First-principles data

hydrogenated amorphous SiC with 42 atomic percent hydrogen (simulated as Si40C44H60), reaction Si-Si + H2S → Si-SH + H-Si of one molecule with one Si-Si bond, at one 2.31 Å bond picked as typical, with the attacked Si bonded to 1 H, 2 C and 1 Si, and the leaving Si to 2 C and 2 Si at angles of 103°, 113° and 114° to the bond, before the molecule comes by r2SCAN+rVV10 (remark: the glass is a bond-switching model) => Bader charge of the attacked Si 2.11 e, Bader charge of the leaving Si 1.54 e